First-principles data

[DFT-HSE06] Pb2Sn3HgS6 in P1: calculated largest spacing between adjacent energy levels near the Fermi level = 0.587 eV, calculated E_gap (HOMO-LUMO) = 0.587 eV
[vdW-DF3-opt1] WZnAl2 in I-4m2: density of states within about 0.4 eV of the Fermi energy = 0.175 states/eV per atom
[OFR2] CoAl5 in I4/mcm, neutral Al vacancy (2-fold site), 24-atom cell: density of states within about 0.4 eV of the Fermi energy = 0.418 states/eV per atom
[PET-OMat-S (machine-learned potential)] Rb2CuAuCl2Br4 in I4/mmm, no. 139, S replacing Br (S_Br), substitution level 1/12: substitutional energy = 1.69 eV
[DFT-r2SCAN] PtAg4 in R-3m, no. 166, Cd replacing Ag (Cd_Ag) (next to 12 Ag), substitution level 1/28: substitutional energy = -0.13 eV
[DFT-HSE06] Cd7HgS2Se6 in P3m1, no. 156, neutral S vacancy (V_S) (next to 4 Cd), 32 atoms per supercell: calculated largest spacing between adjacent energy levels near the Fermi level = 1.657 eV, calculated E_gap (HOMO-LUMO) = 1.657 eV
[DFT-r2SCAN] FeRhCo2 in I-4m2, Mn substituting for Rh, 1 in 8: density of states within about 0.4 eV of the Fermi energy = 0.773 states/eV per atom, spin polarization near the Fermi level = -59.77 %, net magnetic moment of the simulation cell (spin only) = 63.68 μ_B, largest local spin magnetic moment μ_spin = 3.622 μ_B
[DFT-HSE06] Ga3Al2P3Sb2 in R3m, no. 160, (11-20) slab, 4.0 Å thin film: calculated E_g (direct) = 2.512 eV
[r2SCAN+SOC] V10Ge7 in P-31m, no. 162, neutral vanadium antisite on the Ge site (6-fold site), supercell of 34 atoms, under vanadium-rich conditions: ΔE_f = 0.58 eV
[DFT-r2SCAN] lithium indium diselenide in I41/amd, no. 141, Te replacing Se (Te_Se), substitution level 1/16: lattice parameter a = 5.650 Å, c lattice constant = 11.24 Å, ⟨d_NN⟩ (dopant site, 6-fold coordination) = 2.929 Å, lattice volume change on a per-atom basis = 1.795 %
[DD-RSH-CAM] orthorhombic indium monosulfide in Pnnm, no. 58, Cr replacing In (Cr_In), substitution level 1/16: net magnetic moment of the simulation cell (spin only) = 3 μ_B, largest local spin magnetic moment μ_spin = 3.042 μ_B
[DFT-r2SCAN] perovskite SrHfS3 in Pnma, (100) surface, 3.5 Å film: conduction band minimum below the vacuum level = 4.44 eV
[rVV10] Mo2VSe2Te4 in P3m1, no. 156, As replacing Se (As_Se) (site 1 of 2), substitution level 1/8 (remark: doubtful: the moment doesn't fit the electron count, so bands are partly filled on this k-mesh): net magnetic moment of the simulation cell (spin only) = 2.875 μ_B, largest local spin magnetic moment μ_spin = 1.074 μ_B
[vdW-DF2] MoReS3Te in Pm, sheet, 2 layers (remark: doubtful: the cells may differ in a second way, such as a distortion that only some of them made, so their differences needn't come from the stated change): density of states within about 0.2 eV of the Fermi energy = 0.618 states/eV per atom
[r2SCAN50] Na5LiO6 in R32, no. 155: cell volume per atom = 11.6 Å³/atom
[DFT-PBEsol] NiAs-type ScTe in P63/mmc, Bi substituting for Sc, 1 in 18: substitutional energy = 3.41 eV
[DFT-HSE06] ZrTi2Pd4Sb4 in I-42m: E_form = -0.81 eV/atom
[vdW-DF3-opt1] rock-salt ZrC in Fm-3m, Rh substituting for Zr, 1 in 16: substitutional energy = 4.50 eV
[r2SCAN+rVV10] InMnF3 in Ama2, (100) surface, 4.1 Å film (remark: not the ground state): magnetization M = 1.00 μB/atom
[HSE12s] Cs2CaSe2 in C2/c, no. 15: calculated largest spacing between adjacent energy levels near the Fermi level = 3.213 eV, calculated E_gap (HOMO-LUMO) = 3.213 eV
[DFT-HSE06] Mg5ZnO6 in P-4m2, no. 115, N replacing O (N_O) (site 1 of 3), substitution level 1/12: calculated largest spacing between adjacent energy levels near the Fermi level = 2.596 eV, calculated E_gap (HOMO-LUMO) = 2.596 eV, net magnetic moment of the simulation cell (spin only) = 1 μ_B, largest local spin magnetic moment μ_spin = 0.540 μ_B
[DFT-HSE06] Mg5Zn3O8 in R-3m, no. 166, Cu replacing Mg (Cu_Mg) (site 2 of 3), 20% Cu-doped: calculated largest spacing between adjacent energy levels near the Fermi level = 3.489 eV, calculated E_gap (HOMO-LUMO) = 3.489 eV, net magnetic moment of the simulation cell (spin only) = 1 μ_B, largest local spin magnetic moment μ_spin = 0.741 μ_B
[DFT-r2SCAN] Sr2IrGa2 in C2/m, no. 12: Debye temperature Θ_D from the average sound velocity = 184.5 K
[SG4] Mo3S2Se4, As replacing S (As_S) (site 2 of 2) in a sheet, 25% As-doped (remark: doubtful): workfunction = 5.09 eV
[AM05] WZn6 in Fm-3m, no. 225, Ta replacing W (Ta_W), substitution level 1/4: density of states within about 0.4 eV of the Fermi energy = 0.558 states/eV per atom
[HSE12s] Nb2Ni2GeSi in Pmc21, no. 26, (010) slab, 14.2 Å thin film: density of states within about 0.2 eV of the Fermi energy = 0.561 states/eV per atom
[rVV10] PbZnSeTe in P3m1, no. 156 (remark: without LO-TO splitting): maximum zone-center phonon frequency (no LO-TO splitting) = 209 1/cm
[DFT-r2SCAN] SrZn11 in I41/amd, no. 141: E_form = -0.20 eV/atom
[r2SCAN+SOC] Ti8ZnSb2 in P-1, no. 2, neutral Ti vacancy (V_Ti) (site 2 of 4), 33-atom simulation cell, with respect to the elemental phases (remark: doubtful: it includes the strain energy of another functional's geometry): ΔE_f = 1.61 eV
[DFT-HSE06] Ru2RhAl3 in P-3m1, no. 164, (10-10) slab, 18.2 Å thin film (remark: doubtful: it includes the strain energy of another functional's geometry): E_surf = 2.91 J/m²
[optB88-vdW] RbTlI2 in R-3m, no. 166, (10-10) slab, 8.7 Å thin film (remark: doubtful: it includes the strain energy of another functional's geometry): E_surf = 0.30 J/m²
[HSE06+D3] ZrSn2Se6 in P-31m, sheet, 2 layers: mean nearest-neighbour distance = 2.695 Å, distance between the outermost atomic planes = 9.589 Å, mean spacing of neighbouring layers = 6.458 Å